Simulation summary

At the r2SCAN level, CaGe2P2 [R-3m, no. 166] (under biaxial strain of -1.6% in the (0001) plane) shows an out-of-plane strain ε⊥ for the (0001) orientation of 1.156 %.